Computed values

[rev-vdW-DF2] reaction (Cp)* → CHCHCHCHCH* on Rh(111) precovered with 4.0 CO per nm², in-plane cell area 1.01 nm² (remark: not checked against measurements): ΔE_rxn (species adsorbed separately) = 0.49 eV
[HSE06 + Boltzmann transport with a constant relaxation time] tetragonal Li4RhH5 [I4/mmm, No. 139], r²SCAN geometry (remark: the same calculation in r2SCAN missed its lab check on Hall coefficients for a constant mean free path): initial slope dρ_H/dB of the ordinary Hall resistivity for B ∥ a at 295 K (negative if electron-like) = -0.928 ×10⁻¹⁰ m³/C, ordinary weak-field Hall coefficient at 295 K with the field along the c axis (negative for electron-like carriers) = -6.40 ×10⁻¹⁰ m³/C, low-field ordinary Hall constant at 295 K, averaged over field directions (positive if hole-like) = -2.75 ×10⁻¹⁰ m³/C
[r²SCAN] amorphous In-Ga-Zn oxide (In:Ga:Zn = 1:1:2), In atom (with a share of the trapped electrons; neighbours O at 2.11, 2.23, 2.24, 2.32 and 2.32 Å; nearest metal In at 2.86 Å; 3.62 Å from the defect) at an O vacancy holding one H (charge -1; as H on metal; the missing O was bonded to 1 In and 2 Zn; nearest metals Zn at 1.9 Å, Zn at 2.3 Å, Zn at 2.9 Å, In at 2.9 Å and Zn at 3.3 Å) (remark: a learned potential made the glass; it may ionize in a larger cell; metals trap two of the electrons, and in HSE06 such forms are almost never as stable as charge +1; includes a lasting rearrangement of the glass): number of s electrons gained within the atom's sphere on introducing the defect = 0.07
[transition-state theory on r2SCAN+rVV10] Si40C44H60 model of a-SiC:H at 42 at% H, one Kr atom, bottleneck in one glass cell, ring composition 9 Si + 9 C, center-to-nearest-atom distance 1.42 Å in the unperturbed host, shortest contact r(Kr···H) = 2.16 Å (remark: not checked against measurements; the glass is a bond-switching model; uncertain by an order of magnitude or more; a real film may be far more permeable): common logarithm of that cell's permeation coefficient in mol/(m s Pa) for a dilute gas at 25 °C = -61.9, common logarithm of that cell's permeation coefficient in mol/(m s Pa) for a dilute gas at 200 °C = -44.3, common logarithm of that cell's permeation coefficient in mol/(m s Pa) for a dilute gas at 400 °C = -35.4